Calculated properties

1. tetragonal scandium magnesium niobium carbide Sc₂MgNbC (P4/mmm): DFT-r2SCAN interband ε_2 averaged over 800–2500 nm 25
2. tetragonal strontium mercury cadmium fluoride SrHg₂CdF₈ (I4̄m2): r²SCAN shifted to the HSE06 gap refractive index n (λ → ∞) 1.64, high-frequency dielectric constant 2.70, optical constant n at 589 nm 1.67, Δn(λ → ∞) 0.001, optical birefringence at 589 nm 0.001, ν_d 44
3. monoclinic sodium calcium fluoride NaCaF₄ (C2/m): DFT-r2SCAN m*_h (∥ [101̄]) 0.46 m_e, hole effective mass along [010] 10 m_e, hole effective mass at 3° from [101] 13 m_e
4. Sc2ZrSe4 (C2/m): DFT-r2SCAN interband part of Im ε(ω) at a photon energy of 3 eV 6.0, interband part of Im ε(ω) at a photon energy of 5 eV 7.2
5. cubic intermetallic Fe₃Rh (Fm3̄m): DFT-r2SCAN electron occupation of the 3d subshell per iron atom 6.7, Fe 3d-band center vs. E_F (occupied states) -2.72 eV, electron occupation of the 4d subshell per rhodium atom 8.4, Rh 4d-band center vs. E_F (occupied states) -3.21 eV
6. cubic praseodymium hexaboride (Pm3̄m): DFT-r2SCAN distance between nearest boron atoms 1.66 Å, Pr–B nearest-neighbor distance 3.04 Å
7. monoclinic strontium palladium bismuth phosphide SrPd₇Bi₂P₂ (C2/m): DFT-r2SCAN electron occupation of the 4d subshell per palladium atom 9.3, Pd 4d-band center vs. E_F (occupied states) -3.15 eV, electron occupation of the 6s subshell per bismuth atom 1.8, Bi 6s-band center vs. E_F (occupied states) -11.02 eV, electron occupation of the 6p subshell per bismuth atom 3.1, Bi 6p-band center vs. E_F (occupied states) -3.45 eV
8. tetragonal lanthanum nickel iridium antimonide La₂NiIr₃Sb₄ (P4̄m2): DFT-r2SCAN Fermi-level DOS projected onto La 5d orbitals (per eV per La atom) 0.75, Fermi-level DOS projected onto La 4f orbitals (per eV per La atom) 0.13, Fermi-level DOS projected onto Ni 3d orbitals (per eV per Ni atom) 0.90, Fermi-level DOS projected onto Ir 5d orbitals (per eV per Ir atom) 0.59, Fermi-level DOS projected onto Sb 5s orbitals (per eV per Sb atom) 0.058, Fermi-level DOS projected onto Sb 5p orbitals (per eV per Sb atom) 0.31
9. YbPdIn4 (Cmcm): DFT-r2SCAN (remark: metallic, and in good metals electrons carry most of the heat) Pugh's ratio B/G 2.46, longitudinal wave velocity 3.40 km/s, shear-wave speed c_s 1.74 km/s, Debye velocity 1.95 km/s, T_D 204 K, glass limit of κ_lat 0.47 W/m-K
10. monoclinic intermetallic Ba₈SrPt₄ (C2/m): DFT-r2SCAN (remark: metallic, and in good metals electrons carry most of the heat) Pugh's ratio B/G 2.20, longitudinal wave velocity 2.35 km/s, shear-wave speed c_s 1.25 km/s, Debye velocity 1.40 km/s, T_D 116 K, glass limit of κ_lat 0.21 W/m-K
11. orthorhombic copper gold antimonide CuAuSb₂ (Amm2): DFT-r2SCAN plasma frequency 5.70 eV, root-mean-square Fermi velocity 10.0 ×10⁵ m/s, bulk resistivity × electron mean free path 16.3 ×10⁻¹⁶ Ω m², minimum plasma frequency 3.16 eV, largest principal plasma frequency 7.71 eV, ρ_0λ along the best axis 9.40 ×10⁻¹⁶ Ω m²
12. monoclinic La₂BeSiN (P2₁/m): DFT-r2SCAN Fermi-level DOS projected onto La 5d orbitals (per eV per La atom) 0.99, Fermi-level DOS projected onto La 4f orbitals (per eV per La atom) 0.065, Fermi-level DOS projected onto Si 3p orbitals (per eV per Si atom) 0.16, Fermi-level DOS projected onto N 2p orbitals (per eV per N atom) 0.072
13. trigonal CsKSeO₃ (P3̄m1): DFT-r2SCAN electron mass m* in the basal (ab) plane 1.5 m_e, electron effective mass along [001] 2.6 m_e
14. CoPO4 (Cmcm): r²SCAN+U volume per atom 10.6 Å³ per atom
15. triclinic C₁₈H₁₅Cl₃PSb (P1̄): r²SCAN+rVV10 average Bader volume of C 11.8 Å³, average Bader volume of Sb 22.6 Å³, average Bader volume of P 11.7 Å³, average Bader volume of H 6.8 Å³, average Bader volume of Cl 31.8 Å³
16. orthorhombic RhGeO₄ (Cmmm): DFT-r2SCAN interband part of Im ε(ω) at a photon energy of 0.5 eV 27, interband part of Im ε(ω) at a photon energy of 0.75 eV 13, interband part of Im ε(ω) at a photon energy of 1 eV 5.5, interband part of Im ε(ω) at a photon energy of 1.25 eV 3.1, interband part of Im ε(ω) at a photon energy of 1.5 eV 1.8, interband part of Im ε(ω) at a photon energy of 2 eV 2.8